Relaxed structures from a DFT study of interstitial Ir in SiC (P63mc); 4H polytype

They can include metastable forms, forms that only their symmetry keeps from distorting, and reference structures, such as a clean host or a free molecule. Many lattices were held, and may come from another functional. Learned potentials proposed many of the starting structures, and made any amorphous part.

A supercell with the defect (80 C, 1 Ir and 80 Si atoms, charge -1), relaxed in r2SCAN:
161
Lattice="-6.1558 10.6622 0 7.6948 -2.6655 -10.0772 -12.3116 -5.3311 0" pbc="T T T"
Si -6.128 -5.352 -10.075
Si 4.55 -2.677 -10.071
Si -1.514 -2.614 -10.07
Si -9.234 0.036 -10.074
Si -3.076 -0.003 -10.076
Si -4.56 2.664 -10.068
Si -3.079 5.325 -10.073
Si -0.04 5.278 -10.07
Si 1.199 7.799 -10.012
Ir -9.476 3.416 -8.98
C -6.189 -5.316 -8.192
C -2.999 -5.188 -8.156
C -7.693 -2.663 -8.192
C -4.624 -2.655 -8.19
C 1.518 -2.656 -8.189
C 4.547 -2.682 -8.182
C -1.531 -2.625 -8.182
C -9.236 -0.032 -8.191
C -6.148 -0.007 -8.189
C -3.078 -0.003 -8.187
C 0.004 0.014 -8.192
C 3.072 0.002 -8.191
C -1.537 2.643 -8.187
C -7.533 2.666 -8.153
C -4.576 2.657 -8.179
C 1.541 2.666 -8.19
C -3.083 5.323 -8.182
C -0.046 5.28 -8.182
C -6.121 5.354 -8.192
C -10.992 2.538 -7.982
Si -6.161 -3.547 -7.562
Si -0.01 -3.536 -7.558
Si -7.69 -0.893 -7.561
Si -4.62 -0.892 -7.561
Si -1.533 -0.869 -7.556
Si 1.533 -0.882 -7.562
Si 4.601 -0.903 -7.562
Si -3.064 1.765 -7.55
Si 0.006 1.779 -7.559
Si 3.08 1.78 -7.565
Si -4.609 4.434 -7.555
Si -1.56 4.408 -7.55
Si 1.522 4.441 -7.56
Si -3.121 7.103 -7.552
Si -4.697 -6.174 -7.495
Si -3.073 -3.505 -7.55
Si -9.234 1.689 -7.493
Si -6.11 1.762 -7.546
Si -7.628 4.485 -7.519
Si -0.124 7.037 -7.501
C -7.691 -6.231 -5.672
C -9.233 -3.552 -5.675
C -6.158 -3.555 -5.665
C -3.084 -3.533 -5.654
C -10.78 -0.875 -5.671
C -7.697 -0.886 -5.665
C -4.623 -0.891 -5.665
C -1.541 -0.882 -5.665
C 1.535 -0.886 -5.67
C -3.075 1.769 -5.657
C 0.001 1.78 -5.667
C -4.622 4.438 -5.657
C -1.555 4.428 -5.655
C -6.167 7.111 -5.661
C -3.102 7.103 -5.656
C -12.371 1.745 -5.618
C -9.229 1.775 -5.63
C -6.138 1.769 -5.649
C -7.691 4.449 -5.642
C -10.777 4.45 -5.631
Si 3.087 -0.005 -5.058
Si -10.799 2.652 -5.053
Si 1.541 2.68 -5.057
Si -6.162 -5.331 -5.029
Si -7.696 -2.664 -5.045
Si -4.622 -2.663 -5.036
Si -1.548 -2.659 -5.039
Si -9.236 -0.001 -5.029
Si -6.156 -0.001 -5.035
Si -3.084 -0.006 -5.041
Si -0.003 0.003 -5.041
Si -7.683 2.665 -5.04
Si -4.611 2.661 -5.03
Si -1.54 2.656 -5.034
Si -9.234 5.344 -5.042
Si -6.154 5.336 -5.029
Si -3.087 5.327 -5.032
Si -0.018 5.318 -5.021
Si -4.629 8.001 -5.038
Si -1.562 7.989 -5.021
C -9.215 -5.34 -3.194
C -7.692 -2.663 -3.16
C -10.772 -2.643 -3.194
C -9.232 0.005 -3.151
C -3.092 -0.009 -3.159
C -0.007 -0.003 -3.157
C -10.779 2.662 -3.155
C -9.231 5.331 -3.152
C -7.704 7.992 -3.156
C -4.623 8 -3.151
C -4.624 -2.669 -3.147
C -12.315 -0.006 -3.142
C -6.16 -0.002 -3.149
C -13.858 2.667 -3.141
C -7.688 2.671 -3.15
C -4.612 2.667 -3.143
C -1.54 2.659 -3.149
C -12.308 5.33 -3.15
C -6.15 5.336 -3.144
C -3.078 5.331 -3.144
Si -10.749 -4.428 -2.566
Si -7.686 -4.437 -2.526
Si -12.306 -1.784 -2.531
Si -9.225 -1.772 -2.526
Si -6.157 -1.777 -2.516
Si -3.086 -1.783 -2.521
Si -13.849 0.889 -2.515
Si -10.774 0.886 -2.519
Si -7.694 0.897 -2.519
Si -4.624 0.887 -2.52
Si -1.553 0.878 -2.534
Si -15.392 3.562 -2.531
Si -12.312 3.554 -2.518
Si -9.235 3.551 -2.527
Si -6.15 3.559 -2.516
Si -3.072 3.553 -2.51
Si -10.768 6.215 -2.518
Si -7.696 6.215 -2.52
Si -4.613 6.227 -2.511
Si -6.169 8.88 -2.533
C -10.387 -4.219 -0.852
C -1.643 0.878 -0.655
C -6.214 8.799 -0.653
C -12.303 -1.766 -0.644
C -6.14 -1.764 -0.624
C -9.155 -1.681 -0.638
C -13.846 0.891 -0.623
C -10.771 0.892 -0.623
C -7.683 0.925 -0.628
C -4.648 0.895 -0.627
C -9.233 3.546 -0.629
C -15.373 3.557 -0.643
C -12.302 3.554 -0.622
C -6.141 3.569 -0.624
C -3.061 3.553 -0.619
C -13.727 6.241 -0.639
C -10.735 6.216 -0.623
C -7.697 6.188 -0.626
C -4.606 6.238 -0.619
C -9.246 8.875 -0.624
Si -10.694 -2.537 -0.082
Si -15.239 5.336 -0.082
Si -7.67 -2.65 -0.004
Si -15.384 0.004 -0.001
Si -12.311 0.003 -0.001
Si -6.17 0.011 0
Si -13.845 2.665 0
Si -7.682 2.685 -0.003
Si -4.61 2.671 -0.001
Si -9.223 5.313 0.001
Si -6.142 5.341 0.001
